DFT results

We ran r2SCAN+SOC on the neutral platinum self-interstitial in ZnPt4SrSb (#2) (42-atom supercell, referenced to the pure elements) (remark: doubtful: it includes the strain energy of another functional's geometry) and found that its defect formation enthalpy ΔH_f is 2.4 eV.
When the neutral gallium self-interstitial in SnGaAg2Sr (#44) (25-atom supercell, referenced to the pure elements) is calculated with r2SCAN+SOC (remark: doubtful: it includes the strain energy of another functional's geometry), the defect formation enthalpy ΔH_f is 1.3 eV.